DFT results

When Ni2In-type FeMnGe is calculated with r2SCAN (remark: doubtful: the cells may differ in a second way, such as a distortion that only some of them made, so their differences needn't come from the stated change), the shortest Mn–neighbor distance in the first coordination shell is 2.638 Å.